First-principles data

crystal; symmetry; case; theory; work function [eV]
(100) PrCuSb2 surface; No. 129; 4.3 Å slab; rVV10+U; 3.88
Rh3Pt7; -; (100)-cut slab, film thickness ~14 Å, {110}-oriented with respect to the parent cubic axes; HSE06; 4.84
(100) CaInN surface; No. 129; 10.9 Å slab; r2SCAN+D3(BJ); 3.09
(110) XA-type Fe2CoSi surface; -; 3.9 Å slab; PBEsol; 4.91